Crystal; Case; Theory; Remark; Shortest Al–Co bond length between adsorbate and surface [angstrom]; Minimum Al-Al bond length between adsorbate and surface [angstrom]; Shortest C–Co bond length between adsorbate and surface [angstrom]; Longest aluminum-carbon bond length in the adsorbate [angstrom]; r_max(C–C), adsorbate-internal bonds [angstrom]; Intra-adsorbate Al–H bond length [angstrom]
adsorbed Al(C2H5)3 on CoAl(110) (mixed Al/Co termination, PF3 precoverage 2.2 nm⁻²); supercell area of 0.91 nm²; rev-vdW-DF2; "an adsorbed state may be short-lived; it may split as it lands"; 2.53; 2.84; 2.14; 2.38; 1.54; 1.97